Computed values

Formula; Space group; System; Method; Remark; Result
clean p(2×2)-reconstructed Si(100) surface with asymmetric dimers; -; "band of the Mo-Cl stretch of Cl bonded to Mo (mixed with the motion of the slab's own bonds; one mode per cell) at the reacting site after the step MoO2Cl2 → MoO2Cl* + Cl*, slab model with a cell area of 1.2 nm²"; GGA-PBEsol; "not checked against measurements; the product may have lower forms; less sure, as it couples to atoms that were held"; integrated IR absorption intensity per cell, polarised along the surface normal 0.1 km/mol
wurtzite GaN with Er on 16.7% of the cation sites; -; stress-free, one quasi-random Ga40Er8N48 cell, single domain; LDA; the same calculation in r2SCAN+rVV10 missed its lab check; "piezoelectric charge coefficient (d33) 7.3 pm/V; piezoelectric charge coefficient (d31) -3.3 pm/V; piezoelectric charge coefficient (d15) -4.3 pm/V; d33,f (clamped film, along c) 4.61 pm/V"
red copper oxide (Cu2O); Pn-3m; As_Cu defect; r²SCAN; the spin is unsure; As site-projected magnetic moment inside the PAW augmentation sphere, defect charge -1 0.15 μ_B
F interstitial in amorphous InGaZnO4 (cooling rate 270 K/ps); -; fluoride site at q = -1, bond lengths F–In 2.17 and 2.17 Å, F–Zn 2.27 Å, EF at the CBM, relative to ½F2; r²SCAN; "a learned potential made the glass; not checked against measurements; one site in one model"; defect formation energy, q = -1 -3.17 eV
single O atom inserted into amorphous Ti37Al27C36; -; mean of the model structures; r²SCAN; "not checked against measurements; the glass itself settled at a site, which makes this unsure; a site's energy may be too low, if the glass itself settled; a most stable site has a host atom moved to another place, and a lower one may have been missed; a learned potential made the glass"; "zero-point correction to the solution energy at the most stable site (from triplet O2 gas) 0.04 eV; zero-point correction to the activation energy of diffusion -0.02 eV"
the gas-phase dissociation YH → Y + H; -; -; PBE0-D3(BJ)//ωB97X-D3(BJ); "not checked against measurements; an atom's spin-orbit lowering may be too small"; bond dissociation energy (BDE) at 0 K 2.63 eV
[Ni(C6H5O7)(OH)(H2O)2]²⁻ dianion in the aqueous phase; -; "octahedral, triplet, ligand bound by 1 alcohol OH and 2 carboxyl O, protonated at coordinated alcohol O; ligand, in any protonation state: citrate"; ωB97M-V/SMD//B3LYP-D4 with no outer waters; -; "lowest nickel–carboxyl oxygen Wiberg bond order 0.17; highest Wiberg bond index for coordination of the ligand's carboxyl oxygen to nickel 0.18; Wiberg bond order from Ni to the ligand's alcohol OH 0.15; WBI(Ni–OH) 0.27; WBI_min(Ni–OH2) 0.13; largest Ni–water Wiberg bond order 0.14"
reaction MeCpH* → (MeCp)* + H* on Si-terminated PtSi(011) (axes b < a < c); -; MeCpH: 1-methylcyclopentadiene; rev-vdW-DF2; -; "length of the breaking C-H bond in the transition state 1.48 Å; abs(ν_imag) at the TS, rigid slab 996 cm^-1; q_ads(TS), net Bader charge -0.55 e; zero-point energy correction to the forward activation energy -0.19 eV"
HfO2, o-phase, Pbca, antipolar; -; epitaxial constraint: polar phase (101), biaxial strain +2%, orientation chosen by lowest energy for this phase; GGA-PBEsol; not checked against measurements; ΔE vs. polar Pca21 film -9.1 meV per formula unit
the gas-phase dissociative ionization e⁻ + WF5(NEtMe) → WF4(NEtMe)⁺ + F + 2 e⁻; -; -; PBE0-D3(BJ)//ωB97X-D3(BJ); not checked against measurements; 0 K thermochemical threshold energy 12.00 eV
quartz (silicon(IV) oxide); P3221; Cu_Si defect, charge -1, spin 1, about C2 symmetry, nucleus: Cu with 4 O at 1.81 to 1.82 Å, part of the defect and with the most spin; r2SCAN on HSE06 geometries; "transition-metal guests' couplings missed their lab check; the orbital term is left out, and may be large"; ⁶³Cu anisotropic hyperfine constant b (A∥ = a + 2b) 42.0 MHz
clean (0001) facet of Co; -; "reaction Hf(NMe2)4 → Hf(NMe2)3* + NMe2* (Hf(NMe2)4 = tetrakis(dimethylamido)hafnium) at a full inhibitor layer of acetic acid (bound by AcOH → C2H3O2* + ½ H2; 6.8 per nm²), less one molecule per cell,, 1.47 nm² supercell, gas pressure 10 Pa"; transition-state theory on optB88-vdW//r2SCAN+rVV10; "not checked against measurements; from a constrained structure, not a true saddle; the product can fall back, so it assumes a further step that takes 1 s; the top may be a constrained point on the way into the layer; with estimated vibrations"; "base-10 logarithm of the per-site net rate in s⁻¹ at 150 °C, assuming no competing reactions -7.0; base-10 logarithm of the per-site net rate in s⁻¹ at 250 °C, assuming no competing reactions -9.2; base-10 logarithm of the per-site net rate in s⁻¹ at 350 °C, assuming no competing reactions -10.7"
(0001)-oriented β-Si3N4 with 6.0 NH2 and 6.0 NH surface species per nm²; -; band of the N-H stretch of weakly hydrogen-bonded NH bonded to two Si (3 modes per cell) at the reacting site before the step N-H* + Hf(OMe)4 → N-Hf(OMe)3* + MeOH, slab model with a cell area of 1.5 nm²; GGA-PBEsol; such values missed their lab check in r2SCAN+rVV10; intensity-weighted centroid of the harmonic frequencies 3162 cm^-1
initially bare Al(111), after adsorbing 14.5 Br per nm²; -; removal of one surface atom as AlBr(g), 0.83 nm² cell; RPBE//r2SCAN+rVV10; "not checked against measurements; a rebuilt layer, which a real surface needn't reach; an upper bound"; ΔE_removal at the most favorable site found, with any ligands drawn from the surface 0.80 eV
a-In–Ga–Zn–O with cation ratio In:Ga:Zn = 4:2:3; -; "O atom (bonded to 2 In and 2 Zn; 2.59 Å from the defect) at interstitial H (charge -1; as H on metal; nearest metals Zn at 1.6 Å, Zn at 2.0 Å, Ga at 2.5 Å, In at 3.2 Å and In at 3.2 Å)"; r²SCAN; "not checked against measurements; a learned potential made the glass; usually not the lowest form at this charge; without the cell's charged background, about 0.2 eV higher per unit of positive charge; with the core hole its sign may differ"; "O 1s XPS binding energy shift (initial-state approximation) referenced to the mean of all O sites in the defect-free film -0.28 eV; ΔEB(O 1s, initial state) with respect to the same site in the defect-free cell -0.31 eV"
SiF adsorbed on Mo(110); -; periodic surface cell of 1.12 square nanometres; optB88-vdW//rev-vdW-DF2; -; "average formation energy per adsorbate at a coverage of 0.9 nm⁻², relative to gas-phase HF, SiH4 and H2 -2.61 eV; average formation energy per adsorbate at a coverage of 3.6 nm⁻², relative to gas-phase HF, SiH4 and H2 -2.68 eV; average formation energy per adsorbate at a coverage of 7.1 nm⁻², relative to gas-phase HF, SiH4 and H2 -2.64 eV; average formation energy per adsorbate at a coverage of 8.9 nm⁻², relative to gas-phase HF, SiH4 and H2 -2.48 eV; average formation energy per adsorbate at a coverage of 10.7 nm⁻², relative to gas-phase HF, SiH4 and H2 -2.35 eV; average formation energy per adsorbate at a coverage of 12.5 nm⁻², relative to gas-phase HF, SiH4 and H2 -2.12 eV"
CdS; P63mc; interstitial Na at the I2 stacking fault on (0001), charge +1; HSE06 on r2SCAN geometries; not checked against measurements; "minimum segregation energy over sites in the planar fault, for the side of the polar fault on which the defect has the lower energy, negative if bound to the fault 0.305 eV; dopant segregation energy at the most favorable site near the fault, taken from the side of the polar fault with the lower dopant energy, negative values meaning segregation is favored 0.004 eV"
wurtzite GaN; P63mc; Ga on N's site, charge +3, spin 1/2, about Cs symmetry, nucleus: Ga with 2 N at 2.13 Å and 3 Ga at 2.38 to 2.39 Å, part of the defect and with the most spin; DD-PBE0 on HSE06 geometries; "this charge is never the stable one; the sign means little, as η is near 1"; nuclear quadrupole coupling constant (NQCC) of gallium-69 31.8 MHz
displacement of one H2O from aqueous [Al(H2O)6]³⁺ by C2H6O7P2²⁻ to form [Al(C2H6O7P2)(H2O)5]⁺; -; ligand, in any protonation state: 1-hydroxyethane-1,1-diphosphonate; LC-ωPBE-D3(BJ)/SMD//B3LYP-D4 with no outer waters; "the same calculation in ωB97M-V/SMD missed its lab check; the method's mean absolute error on like measurements is 8.8 log units"; log10 K_assoc at T = 25 °C 22.3
CO2 adsorbed on an amorphous Al2O3 surface carrying 7.2 F per nm²; -; intact molecule, surface coverage 0.90 nm^-2; r2SCAN+rVV10; "not checked against measurements; one small patch, and a learned potential made the glass; the surface is metastable, as it has a lower form"; E_slab+ads − E_slab − E_ads,free -0.58 eV
gas-phase reaction CH3CH2CH3 → CH3CHCH3 + H; -; -; rev-vdW-DF2//PBE0-D3(BJ); not checked against measurements; enthalpy of reaction at 298 K 402.4 kJ/mol
K + Te system (two neutral atoms in free space); -; lowest electronic state identified; scalar-relativistic r2SCAN; -; "highest occupied one-electron energy level at an internuclear separation of 2 Å -3.78 eV; highest occupied one-electron energy level at an internuclear separation of 2.2 Å -4.50 eV; highest occupied one-electron energy level at an internuclear separation of 2.4 Å -4.28 eV; highest occupied one-electron energy level at an internuclear separation of 2.6 Å -4.09 eV"
amorphous MoO3 with 4.1 OH per nm² (a model of molybdenum's native oxide); -; acetylacetone (enol) adsorbed, 1.46 nm² cell; optB88-vdW//r2SCAN+rVV10; "not checked against measurements; a structure isn't fully relaxed; one patch of a glass that a learned potential made"; non-dissociative adsorption energy (negative if bound) -1.15 eV
gas-phase electron-impact dissociative ionization CuF(OH) + e⁻ → OH⁺ + CuF + 2e⁻; -; -; r2SCAN-D4//ωB97X-D3(BJ); "not checked against measurements; the double hybrid and the other functionals disagree"; 0 K thermochemical threshold energy 16.31 eV
gaseous Ru(CO)3(CNMe); -; name: tricarbonyl(methyl isocyanide)ruthenium; ωB97X-D3(BJ); -; zero-point energy EZP 1.983 eV
wurtzite Al0.67Sc0.33N containing 12.5 at.% yttrium relative to total cations; -; no applied stress, one SQS realization with cell contents Al26Sc16Y6N48; r²SCAN; -; "κ⊥ (static, perpendicular to c, fixed strain) 10.45; ε33^S (static) 15.06"
single Ir adatom at an A-type step on Ir(111) with Ru in every other edge site; -; -; RPBE; "the same calculation in r2SCAN+rVV10 missed its lab check on barriers; the added element's arrangement is assumed"; "Ea for hopping on the upper terrace 0.494 eV; hopping activation energy along the base of the step 1.171 eV; activation energy for hopping down over the step edge, starting at the upper edge 0.431 eV; Ehrlich-Schwoebel (ES) barrier, hopping mechanism, as descent saddle minus terrace saddle -0.383 eV; Ea for step descent by exchange (initial state at the upper step edge) 0.335 eV; ESB for descent by exchange (descent transition state relative to terrace transition state) -0.479 eV"
RhCl3/Rh(111); -; -; RPBE//rev-vdW-DF2; "the same calculation in rev-vdW-DF2 missed its lab check on binding energies; some starts fell apart, so it may be short-lived"; "Gibbs free energy change on adsorption (harmonic) at 200 °C and 10 Pa -1.72 eV; Gibbs free energy change on adsorption (harmonic) at 300 °C and 10 Pa -1.44 eV; Gibbs free energy change on adsorption (harmonic) at 400 °C and 10 Pa -1.17 eV"
dissociation step *Ru(CH2CHCHCH2)(CO) → *Ru(CH2CHCHCH2) + *CO on the (0001) facet of Ru; -; -; rev-vdW-DF2; this method missed its lab check; energy barrier for the surface reaction from the adsorbed initial state 0.77 eV
AlH(N(CH3)2)2 adsorbed on Al-terminated Al3Ti(110); -; -; rev-vdW-DF2; -; Al–H bond length in the adsorbate 1.78 Å
rubidium hexabromoantimonate(IV) (Rb2SbBr6); Fm-3m; r2SCAN-optimized geometry; r2SCAN + spin-orbit coupling; without dispersion, so weakly bound layers or chains may lie too far apart; resistivity–mean free path product, constant-λ approximation 65.1 ×10⁻¹⁶ Ω m²
single adatom of Ru on W(110) with one quarter of its top-layer sites taken by Zr; -; -; r2SCAN+rVV10; "not checked against measurements; the added element's arrangement is assumed"; hopping barrier along the easiest diffusion direction 1.860 eV